[DFT (PBEsol)] Fe₃Co₂Ni [P4mm]: bulk modulus B_0 = 165 GPa
[PET-OMat-S (machine-learned potential)] MgCd₆SeTe₆ [R3m]: bulk modulus B_0 = 36 GPa
[DFT (PBEsol)] In₂F₃ [C2/m]: bulk modulus B_0 = 36 GPa
[PET-OMAD-S (machine-learned potential)] Al₂WO₆ [P3̄1m]: bulk modulus B_0 = 250 GPa
[DFT (PBEsol)] Sr₂IrGa₂ [C2/m]: bulk modulus B_0 = 48 GPa
[HSE06 hybrid DFT] CsKO₈BrCl [R3m]: bulk modulus B_0 = 13 GPa
[r2SCAN meta-GGA] FePdPt₃ [Cm]: bulk modulus B_0 = 230 GPa
[PET-OMat-S (machine-learned potential)] CoPdNi [C2/m]: bulk modulus B_0 = 178 GPa